{"compound": "Cu₂GaInO₄", "space_group": "P3̄m1, trigonal", "system": "Cd atom occupying an In lattice site (CdIn), substituted fraction x = 1/4", "method": "AM05", "remark": "doubtful: it includes the strain energy of another functional's geometry", "ΔE_sub [eV]": 1.85}
{"compound": "HfSiC₂", "space_group": "R3m, rhombohedral", "system": "As atom occupying a C lattice site (AsC) (next to 1 Hf and 3 Si), substituted fraction x = 1/14", "method": "SevenNet-l3i5 (machine-learned potential)", "ΔE_sub [eV]": -1.51}